formula; symmetry; system; method; remark; result
MoMgPbSrO6; I-4, #82; -; r2SCAN+rVV10; -; volume 12.3 Å3/atom
hcp Ag; P63/mmc; (0001) surface, 11.8 Å film; MS2; -; density of electronic states g(E) within roughly 0.2 eV on either side of the Fermi level 0.299 states/eV per atom
zirconium disulfide; P63/mmc, #194; free-standing 2D crystal, 1-layer-thick film; vdW-DF; -; formation energy per atom -1.57 eV atom⁻¹
CSi5; P3m1, #156; neutral v_{Si} center (site 5 of 5), 24-atom host supercell; rev-vdW-DF2; doubtful; density of electronic states g(E) within roughly 0.4 eV on either side of the Fermi level 0.219 states/eV per atom